DFT results

r²SCAN predicts that Ti<sub>3</sub>Ir<sub>2</sub>CuGaAl<sub>2</sub> (Amm2, orthorhombic) has a ρ × λ (worst axis) of 80.0 ×10⁻¹⁶ Ω m² and a charge-current spin polarization P<sub>j</sub> of -13 %. r²SCAN gives Nb<sub>5</sub>Pd<sub>4</sub>Au (P4/mmm, tetragonal) an Im ε<sub>inter</sub> at ħω = 0.5 eV of 72, an Im ε<sub>inter</sub> at ħω = 0.75 eV of 57, an Im ε<sub>inter</sub> at ħω = 1 eV of 48, an Im ε<sub>inter</sub> at ħω = 1.25 eV of 44, an Im ε<sub>inter</sub> at ħω = 1.5 eV of 36 and an Im ε<sub>inter</sub> at ħω = 2 eV of 20. r²SCAN gives Ca<sub>2</sub>Rh<sub>2</sub>Si (C2/c, monoclinic) a mean atomic volume of 20 Å³ per atom. r²SCAN gives YPuAs<sub>2</sub> (R-3m, rhombohedral) a mean atomic volume of 26 Å³ per atom.